1. platinum nickel oxide PtNi3O6 in R3, Pt_Ni⁰ (site 1 of 3), 40-atom simulation cell: DFT-PBEsol calculated electronic gap between occupied and empty levels 0.114 eV
2. chalcopyrite CuInTe2, Bi_Te, 12.5% Bi doping: vdW-DF3-opt2 calculated electronic gap between occupied and empty levels 0.000 eV
3. Hg3Zn5S5Se3 in P3m1, V_Hg⁰ (site 3 of 3), 48-atom simulation cell: DFT-HSE06 calculated electronic gap between occupied and empty levels 0.000 eV
4. silver chromium titanium sulfide AgCrTiS4 in P2/m, Ni_Cr, 1/4 substitution: DFT-r2SCAN calculated electronic gap between occupied and empty levels 0.000 eV